Simulation summary

DFT-r2SCAN run on fcc Ir Σ9 (221)[1-10] symmetrical tilt grain boundary with Th impurity, one solute atom per 0.89 nm² (remark: not checked against measurements) finished: FS segregation energy with the solute in its most stable site on either fracture surface, substitutional site in bulk Ir as zero (negative = bound) = -4.89 eV
DFT-r2SCAN run on Ti at the coincidence interface between Ir(111) and Ti-terminated TiN(111), one solute atom per 1.02 nm², matched at 16:13 surface cells, rotated by 13.9°, TiN strained by 0.8% and 0.8% (remark: not checked against measurements; an idealized interface, with no sites tried inside the TiN; the conductor would break within itself first) finished: surface segregation energy, substitutional solute in bulk Ir to the TiN fracture surface, negative if bound = 3.46 eV